ordered Sn0.5Ge0.5Se, ultrathin sheet by LDA → electron affinity 4.26 eV
GeS (germanium(II) sulfide), ultrathin sheet, biaxially strained in plane by -3% by GGA-PBEsol → electron affinity 3.58 eV
GeTaVS6, ultrathin sheet by GGA-PBEsol → electron affinity 5.34 eV
W2Se3S, sheet by r²SCAN (remark: doubtful) → electron affinity 3.61 eV
ordered Bi2S0.5Se1.5Te, ultrathin sheet by PBE0@PBE → electron affinity 4.48 eV
WS2 (tungsten(IV) sulfide), ultrathin sheet, +3.2% in-plane uniaxial strain perpendicular to the shortest lattice vector, other dimensions fixed by HSE06@PBE → electron affinity 3.86 eV
BiSbTe3, ultrathin sheet, biaxially strained in plane by +1.5% by HSE (remark: doubtful) → electron affinity 4.50 eV
GeSnS2Se2, sheet by GGA-PBE → electron affinity 5.59 eV